{"formula": "V2Pd8As", "sg": "Immm", "xc": "DFT (r2SCAN)", "states at the Fermi level per eV per atom of its element (V 3d)": 1.61, "states at the Fermi level per eV per atom of its element (Pd 4d)": 0.29, "states at the Fermi level per eV per atom of its element (As 4s)": 0.039, "states at the Fermi level per eV per atom of its element (As 4p)": 0.19}
{"formula": "Hf2Ni2Sn", "sg": "P4/mbm", "xc": "DFT (r2SCAN)", "interband ε2 (3 eV)": 18, "interband ε2 (5 eV)": 10}
{"formula": "ordered Cs0.2Rb0.8H", "sg": "Immm", "xc": "r2SCAN+rVV10", "mean Bader charge (Cs) [e]": 0.75, "mean Bader charge (Rb) [e]": 0.77, "mean Bader charge (H) [e]": -0.77}
{"formula": "Ba8In2Ga", "sg": "C2/m", "xc": "DFT (r2SCAN)", "remark": "metallic, and in good metals electrons carry most of the heat", "bulk over shear modulus": 1.57, "longitudinal sound speed [km/s]": 2.42, "transverse sound speed [km/s]": 1.42, "mean sound speed [km/s]": 1.57, "Debye temperature [K]": 131, "minimum lattice thermal conductivity [W/(m K)]": 0.23}
{"formula": "Y3MnAu5", "sg": "R-3", "xc": "DFT (r2SCAN)", "formation energy [eV/atom]": -0.82}
{"formula": "TiCoGa", "sg": "R3m", "xc": "DFT (r2SCAN)", "states at the Fermi level per eV per atom of its element (Ti 3d)": 0.45, "states at the Fermi level per eV per atom of its element (Co 3d)": 0.42, "states at the Fermi level per eV per atom of its element (Ga 4s)": 0.009, "states at the Fermi level per eV per atom of its element (Ga 4p)": 0.17}
{"formula": "ScAsTe", "sg": "Pnma", "xc": "DFT (r2SCAN)", "computed least direct gap [eV]": 0.37, "computed band gap with spin-orbit coupling [eV]": 0.27}
{"formula": "Li2CaGeSe4", "sg": "I-42m", "xc": "hybrid DFT (HSE06)", "computed least direct gap [eV]": 2.11, "computed band gap with spin-orbit coupling [eV]": 2.10}
{"formula": "Y2ScCSb", "sg": "P4/mmm", "xc": "DFT (r2SCAN)", "volume [Å³/atom]": 21.6}
{"formula": "Ra2SnO4", "sg": "I4/mmm", "xc": "r2SCAN shifted to the HSE06 gap", "refractive index at long wavelengths": 1.98, "electronic permittivity": 3.91, "refractive index at 589 nm": 2.02, "birefringence at long wavelengths": 0.029, "birefringence at 589 nm": 0.033, "Abbe number": 33}
{"formula": "LaYPd4Sn2", "sg": "R-3m", "xc": "DFT (r2SCAN)", "unscreened plasma energy of free electrons [eV]": 5.13, "least unscreened plasma energy over polarisations [eV]": 4.17, "lowest plasmon [eV]": 12.18, "plasmonic quality −ε1/ε2 at 633 nm": 0.14, "sunlight absorbed by an opaque piece [%]": 44, "daylight through a 10 nm film [%]": 45}
{"formula": "AgBIF4", "sg": "C2/m", "xc": "r2SCAN+rVV10", "electron density of states mass [m_e]": 3.6, "effective density of conduction states at 300 K [per cm³]": 1.7e+20, "distance to the next conduction band [eV]": 3.99, "hole mass [m_e]": 1.1, "hole density of states mass [m_e]": 3.6, "effective density of valence states at 300 K [per cm³]": 1.7e+20}
{"formula": "Ca4Rh", "sg": "Pm-3m", "xc": "DFT (r2SCAN)", "permittivity at 633 nm (ε1)": -5.0, "permittivity at 633 nm (ε2)": 9.8}
{"formula": "LuPoBr", "sg": "Pmmn", "xc": "r2SCAN+rVV10", "hole density of states mass [m_e]": 0.74, "effective density of valence states at 300 K [per cm³]": 1.6e+19, "distance to the next valence band [eV]": 0.90}
{"formula": "WCoRuIr", "sg": "Pmmm", "xc": "DFT (r2SCAN)", "unscreened plasma energy of free electrons [eV]": 4.37, "least unscreened plasma energy over polarisations [eV]": 3.35, "plasmonic quality −ε1/ε2 at 633 nm": 0.06, "sunlight absorbed by an opaque piece [%]": 32, "daylight through a 10 nm film [%]": 8, "width of hyperbolic range [eV]": 0.00}
{"formula": "Cs2NiAtO6", "sg": "C2/m", "xc": "r2SCAN+U", "electron mass (along b) [m_e]": 5.1, "electron mass (along c) [m_e]": 24}
{"formula": "Ba2NiCuSb2", "sg": "P-6m2", "xc": "r2SCAN+rVV10", "volume [Å³/atom]": 28.2}
{"formula": "In2CrZr2Se6", "sg": "C2/m", "xc": "r2SCAN+rVV10", "formation energy [eV/atom]": -1.05}
{"formula": "Sc4Ru3Si", "sg": "P4/mmm", "xc": "DFT (r2SCAN)", "reflectance (450 nm) [%]": 44, "reflectance (550 nm) [%]": 46, "reflectance (633 nm) [%]": 51, "reflectance (650 nm) [%]": 52}
{"formula": "CsAgPS3", "sg": "C2/m", "xc": "r2SCAN+rVV10", "nearest neighbours (P–S) [Å]": 1.99, "nearest neighbours (Ag–S) [Å]": 2.36, "nearest neighbours (Cs–S) [Å]": 3.56}
{"formula": "Bi3Ni18AsS16", "sg": "I4/mmm", "xc": "DFT (r2SCAN)", "bulk modulus [GPa]": 127}
{"formula": "CaLa3Rh4O12", "sg": "Pm", "xc": "DFT (r2SCAN)", "volume [Å³/atom]": 12.2}
{"formula": "HfZr2Ru5B2", "sg": "P4/mbm", "xc": "DFT (r2SCAN)", "states at the Fermi level [per eV per atom]": 0.54}
{"formula": "Sr2Mn2Ni15", "sg": "R-3m", "xc": "r2SCAN with spin–orbit coupling", "magnetic anisotropy constant [MJ/m³]": 1.40, "magnetic anisotropy energy [meV per magnetic atom]": 0.13, "magnetic anisotropy field [T]": 4.6, "magnetic hardness parameter": 1.75, "bound on the energy product [kJ/m³]": 114, "spin magnetisation [T]": 0.76}
{"formula": "Li2TlBr3", "sg": "P-4m2", "xc": "r2SCAN+rVV10 shifted to the HSE06 gap", "onset of direct absorption at 1 per μm [eV]": 4.57, "computed onset above band gap [eV]": 0.34, "onset of direct absorption at 10 per μm [eV]": 4.82, "direct absorption at 589 nm [per μm]": 0.00, "efficiency of an ideal solar cell 0.5 μm thick by direct absorption [%]": 0.0}
{"formula": "Na2Sc2HfSe6", "sg": "C2/m", "xc": "r2SCAN+rVV10", "electron effective mass [m_e]": 0.65}
{"formula": "Tl2SiSe2S", "sg": "C2/m", "xc": "r2SCAN+rVV10 shifted to the HSE06 gap", "refractive index at 589 nm (along b)": 2.96, "refractive index at 589 nm (at 15° from a)": 3.06, "refractive index at 589 nm (at 48° from c)": 3.28}
{"formula": "LiTlZrCl6", "sg": "P-31c", "xc": "r2SCAN+rVV10", "nearest neighbours (Zr–Cl) [Å]": 2.48, "nearest neighbours (Li–Cl) [Å]": 2.54, "nearest neighbours (Tl–Cl) [Å]": 3.14}
{"formula": "Rh2AgSn4", "sg": "R-3m", "xc": "DFT (r2SCAN)", "plasma frequency [eV]": 5.69, "rms Fermi velocity [×10⁵ m/s]": 8.35, "resistivity times mean free path [×10⁻¹⁶ Ω m²]": 12.8, "lowest plasma frequency [eV]": 3.39, "highest plasma frequency [eV]": 6.54, "resistivity times mean free path along best axis [×10⁻¹⁶ Ω m²]": 9.75}
{"formula": "SrYMg30O32", "sg": "P4/mmm", "xc": "DFT (r2SCAN)", "formation energy [eV/atom]": -2.89}
{"formula": "C18H18ClNOS", "sg": "P-1", "xc": "r2SCAN+rVV10", "electron effective mass [m_e]": 11.00}
{"formula": "Sc2InC", "sg": "P63/mmc", "xc": "DFT (r2SCAN)", "computed band gap [eV]": 0.00}